Simulation summary

hydroxylated m-HfO2(001) slab with 7.6 bridge-bonded OH per nm² of surface, Hf atom (in C7H12HfNO; bonded to O, N and 5 C, and to 3 O of the surface) of the adsorbed product of the step O-Hf(C5H5)(NMe2)2* + H2O → O-Hf(C5H5)(NMe2)(OH)* + HNMe2 (earlier: HfCp(NMe2)3 binds at O-H and loses NMe2 as HNMe2), adsorption density 0.95 nm⁻² by r2SCAN ΔSCF on r2SCAN+rVV10 geometries (remark: not checked against measurements; the product may have lower forms; less sure for a transition metal in a compound) → core-level shift (CLS) of Hf 4f7/2 referenced to Hf with 3 N and 5 C bonded neighbors in the isolated HfCp(NMe2)3 molecule 1.11 eV, initial-state part of the Hf 4f7/2 shift (relative to Hf bonded to 3 N and 5 C in gaseous HfCp(NMe2)3) 1.97 eV, final-state (screening) part of the Hf 4f7/2 shift (relative to Hf bonded to 3 N and 5 C in gaseous HfCp(NMe2)3) -0.86 eV